{"compound": "SrIn2SnO6", "space_group": "R3", "system": "Ba substituting for Sr, 1 in 4", "method": "mBEEF", "remark": "doubtful: it includes the strain energy of another functional's geometry", "ΔE_sub [eV]": 0.51}
{"compound": "SrZn2P2", "space_group": "I4/mmm", "system": "Ag replacing Zn (Ag_Zn), 1/10 substitution", "method": "r2SCAN", "ΔE_sub [eV]": 1.02}
{"compound": "KNaS", "space_group": "Pnma", "system": "I replacing S (I_S), 1/8 substitution", "method": "MACE-MPA-0 (machine-learned potential)", "ΔE_sub [eV]": 0.60}
{"compound": "Cd7S2Se3Te2", "space_group": "Cm", "system": "I replacing Te (I_Te) (site 1 of 2), 1/6 substitution", "method": "r²SCAN+D3(BJ)-ATM+SOC", "remark": "doubtful: it includes the strain energy of another functional's geometry", "ΔE_sub [eV]": 0.47}
{"compound": "stishovite (SiO2)", "system": "Be replacing Si (Be_Si), 1/16 substitution", "method": "r²SCAN+D3(BJ)", "ΔE_sub [eV]": 5.84}
{"compound": "AgIn5S4Se4", "space_group": "P-42m", "system": "As substituting for Se, 1 in 8", "method": "LDA", "remark": "doubtful: it includes the strain energy of another functional's geometry", "ΔE_sub [eV]": 1.22}
{"compound": "SrRhCoSi2", "space_group": "I-4m2", "system": "Ni replacing Si (Ni_Si), 1/10 substitution", "method": "PET-OMat-S (machine-learned potential)", "ΔE_sub [eV]": 1.88}
{"compound": "ZnNi2Se4", "space_group": "I4_1/amd", "system": "In replacing Zn (In_Zn), 1/4 substitution", "method": "PET-OMat-S (machine-learned potential)", "ΔE_sub [eV]": 0.24}
{"compound": "Mg2Si", "space_group": "Pnma", "system": "Cu substituting for Mg (12-fold site), 1 in 16", "method": "HSE06", "ΔE_sub [eV]": 0.33}
{"compound": "ordered Ga0.4Al0.6", "space_group": "R-3m", "system": "Zn replacing Al (Zn_Al) (next to 6 Al and 6 Ga), 1/21 substitution", "method": "HSE06", "ΔE_sub [eV]": 0.07}
{"compound": "Zr2TiS3Se3", "system": "Sc replacing Zr (Sc_Zr) (next to 3 S and 3 Se) in a sheet, 1/6 substitution", "method": "PBEsol", "remark": "doubtful", "ΔE_sub [eV]": -0.03}
{"compound": "Ca2Pd6As3", "space_group": "P31m", "system": "Sc replacing Ca (Sc_Ca), 1/6 substitution", "method": "MACE-MPA-0 (machine-learned potential)", "ΔE_sub [eV]": 0.34}
{"compound": "Fe2NiB2", "space_group": "P4/mbm", "system": "Al replacing Fe (Al_Fe), 1/16 substitution", "method": "PBEsol", "ΔE_sub [eV]": 0.26}
{"compound": "Pd4SiP", "space_group": "Fddd", "system": "Pb substituting for Si, 1 in 4", "method": "BEEF-vdW", "ΔE_sub [eV]": 1.58}
{"compound": "Ti5Ge3", "space_group": "P-31m", "system": "In replacing Ge (In_Ge), 1/18 substitution", "method": "HSE06", "ΔE_sub [eV]": 2.10}
{"compound": "Mg2Ir5B2As", "space_group": "P4/mbm", "system": "Ga substituting for B, 1 in 12", "method": "r²SCAN+SOC", "remark": "doubtful: it includes the strain energy of another functional's geometry", "ΔE_sub [eV]": 1.50}
{"compound": "Cu3Zn", "space_group": "Pm-3m", "system": "Au substituting for Cu, 1 in 24", "method": "BEEF-vdW", "remark": "doubtful: it includes the strain energy of another functional's geometry", "ΔE_sub [eV]": -0.05}
{"compound": "YPd9In2", "space_group": "P4/mmm", "system": "Ag replacing Pd (Ag_Pd) (site 4 of 4), 1/18 substitution", "method": "PET-OMat-S (machine-learned potential)", "ΔE_sub [eV]": 0.24}
{"compound": "Ta5Mo", "space_group": "P-3m1", "system": "vanadium replacing Mo, 1/6 substitution", "method": "MACE-MPA-0 (machine-learned potential)", "ΔE_sub [eV]": 0.54}
{"compound": "Hf5S4Se4Te2", "space_group": "Cm", "system": "Sb substituting for Se (site 3 of 4), 1 in 8", "method": "HSE06+D3(BJ)", "remark": "doubtful: it includes the strain energy of another functional's geometry", "ΔE_sub [eV]": 2.70}
{"compound": "ordered YNi2Ge1.5Si0.5", "space_group": "P-4m2", "system": "Au replacing Ni (Au_Ni) (site 2 of 3), 1/16 substitution", "method": "PET-OMat-S (machine-learned potential)", "ΔE_sub [eV]": 0.46}
{"compound": "Rh4CuAl3", "space_group": "Pmmm", "system": "Ni substituting for Cu, 1 in 4", "method": "PBEsol", "ΔE_sub [eV]": 0.21}
{"compound": "PtPd9Zn2", "space_group": "P4/mmm", "system": "Ni replacing Pd (Ni_Pd) (site 1 of 4), 1/36 substitution", "method": "MACE-MPA-0 (machine-learned potential)", "ΔE_sub [eV]": 0.16}
{"compound": "hexagonal LaBr3", "space_group": "P6_3/m", "system": "Cl replacing Br (Cl_Br), 1/18 substitution", "method": "MACE-MPA-0+D3(BJ) (machine-learned potential)", "ΔE_sub [eV]": -0.41}
{"compound": "Ti4RuNi3", "space_group": "P4/mmm", "system": "Mo substituting for Ru, 1 in 4", "method": "PBEsol", "ΔE_sub [eV]": 0.80}
{"compound": "Ge3N4", "space_group": "I41/amd", "system": "Ru substituting for Ge (6-fold site), 1 in 12", "method": "PET-OMat-S+D3(BJ) (machine-learned potential)", "ΔE_sub [eV]": 2.08}
{"compound": "SrNiO3", "space_group": "Pm-3m", "system": "Co replacing Ni (Co_Ni), 1/8 substitution", "method": "r2SCAN", "remark": "doubtful", "ΔE_sub [eV]": -1.09}
{"compound": "CaMg2Pd9", "space_group": "P4/mmm", "system": "Zn replacing Mg (Zn_Mg), 1/4 substitution", "method": "PET-OMat-S (machine-learned potential)", "ΔE_sub [eV]": 0.71}
{"compound": "Y2Pt9Sb", "space_group": "P4/mmm", "system": "Bi replacing Sb (Bi_Sb), 1/4 substitution", "method": "SevenNet-0 (machine-learned potential)", "ΔE_sub [eV]": 0.67}
{"compound": "L12 TiPd3", "space_group": "Pm-3m", "system": "Ag replacing Pd (Ag_Pd), 1/24 substitution", "method": "PBEsol", "ΔE_sub [eV]": 1.34}
{"compound": "Rh2PtIn", "space_group": "P4/mmm", "system": "Zn replacing In (Zn_In), 1/8 substitution", "method": "AM05", "remark": "doubtful: it includes the strain energy of another functional's geometry", "ΔE_sub [eV]": 0.10}
{"compound": "BaSi2", "space_group": "P6/mmm", "system": "Cu replacing Si (Cu_Si), 1/24 substitution", "method": "r²SCAN+SOC", "remark": "doubtful: the cells may differ in a second way, such as a distortion that only some of them made, so their differences needn't come from the stated change", "ΔE_sub [eV]": -0.99}